splitting of surface-bound SiH3N(CH3)2 into surface-bound SiH2N(CH3)2 and H on the Ni/Si-terminated (111) face of NiSi already carrying 6.9 adsorbed chlorine atoms per square nanometer, slab cell with a surface area of 1.16 nm² | RPBE//rev-vdW-DF2 (remark: the surface itself rearranges; the layer rearranges into a higher form than its reference, and a lower one may exist; the clean surface's value is doubtful; it binds differently on the clean surface) | change in apparent activation energy relative to the clean surface, both measured from the gas phase 1.64 eV
reaction Ni(Me-amd)2* → Ni(Me-amd)* + Me-amd* on Al/Ni-terminated NiAl(110) precovered with 1.8 CH3CH(CH2)CH3 per nm², 1.64 nm² cell, Me-amd: N,N'-dimethylacetamidinate | r2SCAN+rVV10//rev-vdW-DF2 (remark: the same calculation in rev-vdW-DF2 missed its lab check on clean surfaces' barriers; it binds differently on the clean surface) | change in apparent activation energy relative to the clean surface, both measured from the gas phase 0.53 eV
the reaction NiCl2* → NiCl* + Cl* on Si-terminated NiSi2(111) precovered with 6.1 I per nm², 1.15 nm² cell | rev-vdW-DF2 (remark: this method missed its lab check on clean surfaces' barriers; further bonds break past the saddle) | change in apparent activation energy relative to the clean surface, both measured from the gas phase 0.27 eV
transfer of one hydrogen atom from (CH3)3CNH2* to the surface, leaving CH3C(CH2)(CH3)NH2*, on Rh(111) initially covered with 1.9 EtCp groups/nm², slab cell with a surface area of 1.57 nm² | RPBE//rev-vdW-DF2 (remark: the clean surface's cell may differ in width) | change in apparent activation energy relative to the clean surface, both measured from the gas phase 0.77 eV
the reaction Co(CO)3(NO)* → Co(CO)2(NO)* + CO* on Si-terminated CoSi2(111) precovered with 5.4 CH3 per nm², 1.12 nm² cell | rev-vdW-DF2 (remark: this method missed its lab check on clean surfaces' barriers; the surface itself rearranges; it binds differently on the clean surface; the clean surface's value is doubtful) | change in apparent activation energy relative to the clean surface, both measured from the gas phase -0.46 eV
reaction AlH3(N(CH3)3)* → AlH2(N(CH3)3)* + H* on Mo(110) precovered with 2.3 acac per nm², 1.75 nm² cell, acac: acetylacetonate | optB88-vdW//rev-vdW-DF2 (remark: the same calculation in rev-vdW-DF2 missed its lab check on clean surfaces' barriers; the layer has a lower arrangement that the search missed; the clean surface's cell may differ in width) | change in apparent activation energy relative to the clean surface, both measured from the gas phase 0.72 eV
the reaction Si2Cl6* → 2 SiCl3* on Ni-terminated δ-Ni2Si(100) (axes b < a < c) precovered with 1.9 CH2CHCH2 per nm², 1.05 nm² cell | RPBE//rev-vdW-DF2 (remark: the barrier may be too high, as the path starts above the reactants' lowest state; the layer rearranges into a higher form than its reference, and a lower one may exist; the clean surface's value is doubtful; it binds differently on the clean surface) | change in apparent activation energy relative to the clean surface, both measured from the gas phase 2.02 eV
reaction Ru(EtCp)2* + O* → Ru(EtCp)* + cyclo[C(CH2CH3)(O)CHCHCHCH]* on Ru(10-15) precovered with 5.9 O per nm², slab cell with a surface area of 1.69 nm² | rev-vdW-DF2 (remark: this method missed its lab check on clean surfaces' barriers; the layer rearranges into a higher form than its reference, and a lower one may exist; the search may have missed a lower arrangement of the layer; only an estimate, as no saddle converged; the clean surface's cell may differ in width; the clean surface's value is doubtful) | change in apparent activation energy relative to the clean surface, both measured from the gas phase 2.49 eV
Al(CH3)3* → Al(CH3)2* + CH3* on CH3-precovered (8.6 nm⁻²) Al/Sc-terminated Al3Sc(111), slab cell with a surface area of 1.16 nm² | RPBE//rev-vdW-DF2 (remark: the barrier may be too high, as the path starts above the reactants' lowest state; it binds differently on the clean surface) | change in apparent activation energy relative to the clean surface, both measured from the gas phase 2.92 eV
dissociation of adsorbed SiH2Cl2 into adsorbed SiH2Cl and Cl on the F-covered, Si-terminated TaSi2(10-12) surface (15.7 F nm⁻²), slab cell with a surface area of 1.53 nm² | RPBE//rev-vdW-DF2 (remark: the layer has a lower arrangement that the search missed; the surface itself rearranges; counts from the reactant's rearranged layer; the top may be too high, as its layer is in a higher form than the reactant's; the search may have missed a lower arrangement of the layer; may include a further rebuilding of the surface; it binds differently on the clean surface) | change in apparent activation energy relative to the clean surface, both measured from the gas phase 3.66 eV
dissociation of adsorbed SiHI2 into adsorbed SiI2 and H on the F-covered, Si-terminated Mo3Si(110) surface (14.8 F nm⁻²), slab cell with a surface area of 1.35 nm² | RPBE//rev-vdW-DF2 (remark: the layer has a lower arrangement that the search missed; the surface itself rearranges; the layer rearranges into a higher form than its reference, and a lower one may exist; may include a further rebuilding of the surface) | change in apparent activation energy relative to the clean surface, both measured from the gas phase 2.36 eV
Si3H8* dissociation to SiH3SiH2SiH2* + H* on the (112) face of Si-terminated tetragonal WSi2 carrying 9.6 CO per nm², slab cell with a surface area of 1.24 nm² | optB88-vdW//rev-vdW-DF2 (remark: the same calculation in rev-vdW-DF2 missed its lab check on clean surfaces' barriers; the layer has a lower arrangement that the search missed; the surface itself rearranges; counts from the reactant's rearranged layer; the top may be too high, as its layer is in a higher form than the reactant's; the search may have missed a lower arrangement of the layer; may include a further rebuilding of the surface; the layer is metastable; only an estimate, as no saddle converged; it binds differently on the clean surface; the top lies below the separated reactants or products) | change in apparent activation energy relative to the clean surface, both measured from the gas phase 1.04 eV
the reaction SiH4* → SiH3* + H* on Co/Si-terminated CoSi(100) precovered with 0.6 iPr-dad per nm², 1.56 nm² cell, iPr-dad: 1,4-diisopropyl-1,4-diazabutadiene | RPBE//rev-vdW-DF2 (remark: the saddle has no imaginary mode on a rigid slab; the saddle is mainly another motion than the bond's breaking; the clean surface's value is doubtful; the clean surface's cell may differ in width) | change in apparent activation energy relative to the clean surface, both measured from the gas phase -0.01 eV
reaction Cu(dmap)2* → Cu(CH3N(CH3)CH2C(CH3)O)(dmap)* + H* on Al-terminated θ-CuAl2(001) precovered with 5.5 C2H5 per nm², dmap being 1-dimethylamino-2-propoxide, 1.83 nm² cell, dmap: 1-dimethylamino-2-propoxide | rev-vdW-DF2 (remark: this method missed its lab check on clean surfaces' barriers; the surface itself rearranges; the layer rearranges into a higher form than its reference, and a lower one may exist; the clean surface was searched harder than the layer) | change in apparent activation energy relative to the clean surface, both measured from the gas phase 4.51 eV
reaction Si2Cl6* → 2 SiCl3* on Si-terminated tetragonal MoSi2(112) precovered with 2.4 (CH3)3CN per nm², slab cell with a surface area of 1.65 nm² | rev-vdW-DF2 (remark: this method missed its lab check on clean surfaces' barriers; the clean surface's value is doubtful; only an estimate, as no saddle converged; the clean surface's cell may differ in width; it binds differently on the clean surface) | change in apparent activation energy relative to the clean surface, both measured from the gas phase 1.05 eV
reaction Ti(N(CH3)2)2Cl2* → Ti(N(CH3)2)Cl2* + N(CH3)2* on Si-terminated C54-TiSi2(111) precovered with 8.8 Si per nm², slab cell with a surface area of 1.36 nm² | r2SCAN+rVV10//rev-vdW-DF2 (remark: the same calculation in rev-vdW-DF2 missed its lab check on clean surfaces' barriers; DFT didn't follow the whole path; it binds differently on the clean surface) | change in apparent activation energy relative to the clean surface, both measured from the gas phase 0.75 eV